Computed values

PBEsol gives TiMgO3 (R32, #155) (R32 order with 75% unlike pairs) an E_rel (reference: R-3 ordering, 25% unlike pairs) of 55.65 meV/atom. PBEsol gives SnCdO3 (R32, #155) (R3 order with 75% unlike pairs) an E_rel (reference: R-3 ordering, 25% unlike pairs) of 40.60 meV/atom. PBEsol predicts that LiNbO3-type TiZnO3 has an E_rel (reference: R-3 ordering, 25% unlike pairs) of 26.93 meV/atom.